alpha-cristobalite SiO2 (101) surface carrying 4.9 × 10¹⁴ single silanols/cm², band of the skeletal bend at N bonded to two C and Mo (mixed with the skeletal bend at Mo bonded to three N and O; torsion of CH3 bonded to N; one mode per cell) at the reacting site after the step O-H* + Mo(NMe2)4 → O-Mo(NMe2)3* + HNMe2, 1.6 nm² per periodic cell
functional: rev-vdW-DF2
remark: not checked against measurements; the product may have lower forms; less sure, as it couples to atoms that were held
IR intensity per cell with the field normal to the surface: 4.4 km/mol